{"compound": "ThFe2Si2", "space_group": "I4/mmm, no. 139", "method": "r²SCAN, from the optical spectrum", "plasma frequency of the Drude term [eV]": 2.57}